First-principles data

Crystal	Symmetry	System	measured	Functional	Result
tetragonal CrMoO6	P4/mmm	-	-	MACE-MPA-0 (machine-learned potential)	bulk modulus 141 GPa
orthorhombic Pt2GeSi	Pmn21	+1% biaxial strain in the (010) plane	-	DFT (PBEsol)	longest distance from Pt to its first shell of neighbours 3.017 Å; strain normal to the (010) plane -1.108 %
AsCl3	P212121	-3% uniaxial strain along [001]	-	HSE06@PBE	computed band gap 4.86 eV
rhombohedral Li4AuInPb2	R-3m	-	-	DFT (PBE)	density of states within about 0.2 eV of the Fermi level 0.320 states/eV per atom
Ca2YTaF12	C222	-	-	PET-MAD-S 1.6 (machine-learned potential)	formation energy -4.02 eV/atom
orthorhombic Fe4Ni	Fmmm	+2% biaxial strain in the (001) plane	-	EAM (force field)	energy relative to the unstrained cell 10.47 meV/atom; mean in-plane stress, positive in tension 7.199 GPa
D022 NbAl3	I4/mmm	at 1.5 GPa	NbAl3 (tI8 (Al3Ti type), I4/mmm) at ambient pressure: band gap 0 eV (a metal, no gap)	DFT (r2SCAN)	computed band gap 0.00 eV
MoWTe4	-	sheet, +0.75% biaxial strain in its plane	-	HSE06@PBE	computed band gap 1.66 eV